Calculated properties

Sn3Si2GeC6 (space group Cm) / PBEsol (remark: doubtful: it includes the strain energy of another functional's geometry) / energy of mixing from SnSiC2 and SnGeC2 in the R3m structure: -3.222 meV/atom